Computed values

## Zr4Ta2Si5 (space group C2/m)
BEEF-vdW results
average volume per atom: 19.7 Å3/atom

## Ca4Ag2Ga (space group R-3m), (0001) surface, 8.3 Å film
GGA-PBEsol results
γ_surf: 0.49 J/m2

## Ta3NbN5 (space group Cm)
PET-MAD-S 1.6 (machine-learned potential) results
average volume per atom: 11.2 Å3/atom

## RhIn3 (space group Pnma)
optPBE-vdW results
average volume per atom: 21.7 Å3/atom